Computed values

At the r2SCAN+rVV10 level, Ti<sub>3</sub>NbAs<sub>5</sub> [R3m] shows a formation energy per atom of -0.83 eV atom⁻¹.
According to DFT-r2SCAN, Ni<sub>6</sub>Ir [C2] has a formation energy per atom of -0.01 eV atom⁻¹.
At the DFT-r2SCAN level, Hf<sub>3</sub>BN<sub>5</sub> [Pnma] shows a formation energy per atom of -1.72 eV atom⁻¹.
At the r2SCAN+rVV10 level, Mg2Sc2Se5 [C2/m] shows a formation energy per atom of -1.73 eV atom⁻¹.
At the optB86b-vdW level, LiBi [Cmcm] (no spin) shows a formation energy per atom of -0.29 eV atom⁻¹.
At the DFT-r2SCAN level, BC<sub>2</sub>N [R3m] shows a formation energy per atom of -0.41 eV atom⁻¹.
According to r2SCAN+rVV10, TeSeO [P-1] has a formation energy per atom of -0.53 eV atom⁻¹.
At the DFT-r2SCAN level, K<sub>4</sub>LiSn<sub>2</sub>N<sub>3</sub> [P4<sub>1</sub>2<sub>1</sub>2] shows a formation energy per atom of -0.26 eV atom⁻¹.
At the DFT-r2SCAN level, SrZnSb<sub>3</sub> [P2<sub>1</sub>/m] shows a formation energy per atom of -0.48 eV atom⁻¹.
At the DFT-r2SCAN level, MnCu<sub>2</sub> [Cmme] shows a formation energy per atom of -0.01 eV atom⁻¹.
According to r2SCAN+rVV10, AuSbF2 [C2] has a formation energy per atom of -1.64 eV atom⁻¹.
At the r2SCAN+rVV10 level, SbSiTe4 [P-1] (NSP calculation) shows a formation energy per atom of -0.10 eV atom⁻¹.
According to DFT-PBEsol, NaCa<sub>3</sub>Ni<sub>2</sub>Co<sub>2</sub>N<sub>4</sub> [Cmm2] has a formation energy per atom of -0.53 eV atom⁻¹.
According to DFT-r2SCAN, TaNbOs8 [P21/m] (no spin) has a formation energy per atom of -0.07 eV atom⁻¹.
At the DFT-r2SCAN level, MnNi<sub>3</sub> [P6<sub>3</sub>/mmc] shows a formation energy per atom of -0.17 eV atom⁻¹.
According to r2SCAN+U, Cu15Fe3Sc16AlTiO38N [Cm] has a formation energy per atom of -2.60 eV atom⁻¹.